Simulation summary

A thin film exposing the (001) face of scandium selenide (Sc₃Se) (approx. thickness 8 Å, Al instead of the outermost Sc) was studied in DFT (PBEsol), where its average nearest-neighbour interatomic distance equals 2.749 Å, its geometric thickness (center to center of the outermost atoms) equals 7.131 Å and its minimum distance d_min from a substitution site to any atom in the rest of the slab equals 2.794 Å.
The (100) surface of RuIr2Co in I4/mmm (3.7 Å film) was studied in DFT (PBEsol), where its average nearest-neighbour interatomic distance equals 2.460 Å, its slab thickness between the outermost nuclei equals 1.792 Å and its shortest nearest-neighbor distance equals 2.459 Å.
intermetallic LaYAgAl in F4̄3m, No. 216 was studied in MS-PBEl (remark: doubtful: it includes the strain energy of another functional's geometry), where its heat of formation equals -0.35 eV per atom.
Within MACE-MPA-0 (machine-learned potential), Na3LiMn2Br4Cl4 in Pm is found to have a bulk elastic modulus of 18 GPa.
Within DFT-LDA, Au substituting for Zn (site 4 of 5) in Ba2Zn7Al in P-4m2 (14.3% Au) is found to have an electronic DOS in a window of about ±0.4 eV centered on the Fermi energy of 0.600 states/eV per atom.
Within HSE06 hybrid DFT, intermetallic Ta₅Mo₂ in R3̄m, No. 166 is found to have an electronic DOS in a window of about ±0.4 eV centered on the Fermi energy of 0.718 states/eV per atom, a G_VRH of 81.77 GPa, a modulus of elasticity (Hill average) of 218.4 GPa, an elastic stiffness c11 of 325.3 GPa, an elastic stiffness c12 of 179.7 GPa and an elastic stiffness c13 of 152.0 GPa.
Within BEEF-vdW, Cd substituting for Zn in RuZn4 in I4/m (1 in 20) (remark: doubtful: it includes the strain energy of another functional's geometry) is found to have a substitutional energy of 0.63 eV.
The (110) surface of Hf2MoIn in P4/mmm (7.2 Å film) was studied in PET-OMAD-S (machine-learned potential), where its surface energy γ equals 1.87 J/m².
Within r2SCAN+rVV10, Co incorporated on the Pt sublattice (Co_Pt) (10-fold site) in intermetallic YScPt₂ in P2₁/m, No. 11 (site fraction 1/16) is found to have a substitutional energy of 2.71 eV.
scandium copper silver oxide (Sc₄CuAg₃O₈) in Imm2, No. 44 was studied in DFT (PBEsol), where its heat of formation equals -2.35 eV per atom.
Neutral interstitial Mn (Mnᵢ) in Mg1 Mn1 O6 Te1 in P312, No. 149 (calculated in a cell of 27 atoms) was studied in DFT (PBEsol) (remark: not the ground state), where its computed HOMO-LUMO energy gap ΔE_HL equals 0.000 eV.
Within HSE06+D3, hafnium platinum selenide (Hf₃Pt₂Se₁₀) in C2/m, No. 12 is found to have a cell length a of 14.17 Å, a b lattice parameter of 3.714 Å, a c lattice constant of 13.92 Å, a D_calc of 7.774 g/cm³, an average nearest-neighbour interatomic distance of 2.573 Å and a β (conventional cell) of 90.22 deg.
Within PET-OMat-S (machine-learned potential), the (111) surface of L12 Fe3Ni in Pm-3m (6.0 Å film) is found to have a surface energy γ of 2.22 J/m².
A sheet of PtS2 in Pbca (3 layers) was studied in TPSS, where its IP equals 5.30 eV.
The (10-10) surface of HfCoAl in P-62m (11.8 Å film) was studied in r2SCAN+rVV10, where its surface energy γ equals 2.65 J/m².
Within r2SCAN meta-GGA, Y3Au2Ag3 in P-62m is found to have a heat of formation of -0.59 eV per atom.
Within r2SCAN meta-GGA, CuIn2AsS2 in I-4m2 is found to have a computed HOMO-LUMO energy gap ΔE_HL of 0.000 eV.
As incorporated on the P sublattice (As_P) in trisilver phosphate (Ag₃PO₄) in R3c, No. 161 (site fraction 1/8) was studied in HSE06 hybrid DFT, where its computed maximum bandgap in the neighbourhood of the Fermi energy equals 1.932 eV and its computed HOMO-LUMO energy gap ΔE_HL equals 1.932 eV.
Within HSE06 hybrid DFT, the (10-10) surface of CuAuO2 in P63/mmc (10.3 Å film) (remark: doubtful) is found to have an electron work function of 6.26 eV.
Within optB88-vdW, a neutral Hf-on-Al antisite defect (Hf_Al) in intermetallic HfPd₅Al in P4/mmm, No. 123 (56-atom cell, μ_i = μ_i(pure element)) (remark: doubtful: it includes the strain energy of another functional's geometry) is found to have a ΔE_f of 1.40 eV.
HfZrTa2Si2 in I4mm was studied in PET-OMat-S (machine-learned potential), where its bulk elastic modulus equals 156 GPa.
lithium neptunium oxide (Li₄NpO₅) in I4/m, No. 87 was studied in r2SCAN meta-GGA, where its largest single-site spin moment (m_max) equals 1.244 Bohr magnetons.
Neutral interstitial Ag (Agᵢ) in intermetallic Mg₄La₂RhAg in Amm2, No. 38 (calculated in a cell of 32 atoms) was studied in r2SCAN meta-GGA (remark: doubtful: a label or description may not fit the structure that was computed), where its electronic DOS in a window of about ±0.4 eV centered on the Fermi energy equals 0.546 states/eV per atom.
Within r2SCAN meta-GGA, Fe6NiPtN2 in Fm-3m is found to have a cell volume per atom of 11.1 A^3/atom.